| Crystal | Symmetry | System | Functional | Ionization energy [eV] |
|---|---|---|---|---|
| trigonal ordered Mg₀.₂₅Cd₀.₂₅Zn₀.₅Te(112̄0) slab | P3m1, No. 156 | 8.8 Å film | r2SCAN+rVV10 | 5.80 |
| monoclinic ordered InP₀.₂₅As₀.₇₅(0 1 0) slab | Cm, No. 8 | 10.7 Å film | PBEsol | 4.94 |